Computed values

formula & space group & case & theory & remark & mean in-plane stress σ∥ (positive = tensile) [GPa] \\
\hline
MgZnSiGeO6 & R3 & +3% biaxial (0001) strain at constant perpendicular cell length & GGA-PBE & - & 13.41 \\
InScO3 & C2/m & biaxially strained by +3% in the (010) plane & GGA-PBE & - & 7.689 \\
Li2ZrMoO4 & P-6m2 & biaxially strained by -3% in the (0001) plane & GGA-PBEsol & doubtful & -11.13 \\
Sn2ZnO3 & C2/m & +3% biaxial (001) strain at constant perpendicular cell length & r²SCAN & - & 3.916 \\